First-principles data

1. Nb3N2 (Immm): HSE06 hybrid DFT volume per atom 12 Å^3/atom
2. Na4GaAl2Si3O12I (Cc): r2SCAN meta-GGA volume per atom 16 Å^3/atom
3. Zn5Te4S (I-4): r2SCAN meta-GGA volume per atom 27 Å^3/atom
4. BaGe3O4 (P-62c): HSE06 hybrid DFT volume per atom 17 Å^3/atom